First-principles data

formula & system & functional & remark & ΔE$_{IS}$ vs. DB⁰ + HCl(g) [eV] \\
\hline
As dangling bond (back-bonded to two Ga and one In) near the Al$_2$O$_3$/In$_{0.5}$Ga$_{0.5}$As(110) interface & 1.0 Å into the In0.5Ga0.5As from interface 1, the upper (110) face of In0.5Ga0.5As against Al2O3, total charge 0, reaction: among the atoms of As• + HCl, a step that breaks As-Ga, Al-O, Al-O, Al-O, Al-Cl and O-H and forms As-Cl, Ga-O, Al-O, Al-H, O-Al, Al-O and Al-H & HISS & one path at one site in one model; may include a change elsewhere in the stack; the reactants have a lower arrangement; not checked against measurements & -0.78 \\